Calculated properties

formula, symmetry, case, theory, remark, result
Co, "P63/mmc, #194", "substitutional Ag solute on the Co site at the core of a basal-slip ⟨a⟩ edge dislocation, Burgers vector b = 1/3⟨11-20⟩, dislocation line ∥ ⟨1-100⟩, glide plane (0001), defect spacing along the line 8.7 Å", RPBE, -, nearest-neighbor distance of Ag at the dislocation core 2.55 Å; net charge of Ag at the dislocation core from Löwdin population analysis 0.32 e; Hirshfeld moment on the Ag atom at the dislocation core 0.01 μB; core-centre distance of the minimum-energy site 3.1 Å; excess Voronoi volume of its most stable site in the clean dislocation core 6.3 %
rutile TiO2, -, "(100) film strained 50% of the way to the lattice of IrO2, space group Pnn2, the ideal rutile cell's axes", PBEsol, not checked against measurements; functionals give different space groups; undoped rutile TiO2 comes out much too soft, average a-axis polar displacement of titanium atoms 0.000 Å; site-averaged Ti polar displacement δb 0.000 Å; mean polar off-centring of titanium along the c axis 0.147 Å
one strontium atom on an unsupported 1H-TaS2 monolayer with a pair of sulfur vacancies stacked directly above one another in the two faces, -, -, rev-vdW-DF2, the same calculation in r2SCAN+rVV10 missed its lab check; a lower state that displaces an atom of the sheet isn't counted, "−ΔE_ads at the most stable site, relative to the free atom 4.45 eV; energy of the Sr atom at its global minimum site, bulk Sr as reference -2.86 eV; energy of the most strongly bound site measured from the adatom state on the pristine sheet 0.30 eV"
SiGe (space group F-43m) doped with 2.2×10²⁰ cm⁻³ B occupying 0.926% of the Ge sublattice, -, "chemically ordered alloy, periodic neutral impurities, r2SCAN lattice of the undoped host, spin-orbit coupling neglected", LAK on r2SCAN geometries, not checked against measurements, "VBM shift upon doping, with host-core alignment 0.024 eV; Bloch spectral weight of the VB edge 100 %; boron character of the valence band edge 0.6 %; ΔEC on doping (host-core aligned) 0.015 eV; unfolded spectral weight of the conduction band minimum 100 %; B contribution to the conduction band minimum 0.1 %"